Calculated properties

r²SCAN+rVV10//rev-vdW-DF2 gives the reaction Ru(PF3)5* → Ru(PF3)4* + PF3* on Ru(0001) precovered with 7.5 O per nm² (1.59 nm² cell) (remark: the same calculation in rev-vdW-DF2 missed its lab check on clean surfaces' barriers) a forward barrier Ea,fwd, referenced to the adsorbed reactant of 0.92 eV and a saddle-point energy with respect to the gaseous reactant of -0.07 eV.